Simulation summary

Within LAK with a full core hole on r²SCAN geometries, an O atom (neighbours Ga at 1.92 Å (which has 4 O), Zn at 1.97 Å (4 O), In at 2.13 Å (5 O), Zn at 2.25 Å (5 O); 2.48 Å from the defect) at an O vacancy (charge 0; the missing O was bonded to 3 In and 1 Ga; nearest metals Ga at 1.8 Å, In at 2.0 Å, In at 2.3 Å, In at 2.6 Å and Ga at 3.6 Å) in amorphous InGaZnO4 (remark: such values missed their lab check; a learned potential made the glass; it may ionize in a larger cell) is found to have a defect-induced shift of the same atom's O K-edge onset of -0.66 eV and an O K-edge XANES centroid shift (same atom, with defect minus without) of -0.22 eV.